Within DFT-PBE, the neutral point defect Si_Co in Co2NiSi6 (I4/mmm, #139) (relative to the pure elements, supercell of 45 atoms) is found to have an energy of formation of 2.91 eV.
The neutral point defect Vac_N (next to 3 Nb and 3 Ta) in TaNb2N3 (P-6m2, #187) (relative to the pure elements, supercell of 24 atoms) was studied in PET-MAD-S 1.6 (machine-learned potential), where its energy of formation equals 3.62 eV.
Within rev-vdW-DF2, the neutral point defect Vac_S in Zr2CS MAX phase (relative to the pure elements, supercell of 32 atoms) (remark: doubtful: it includes the strain energy of another functional's geometry) is found to have an energy of formation of 4.64 eV.
Within DFT-PBEsol, the neutral point defect Vac_O (site 9 of 10) in YScSiO5 (C2, #5) (relative to the pure elements, supercell of 32 atoms) is found to have an energy of formation of 5.77 eV.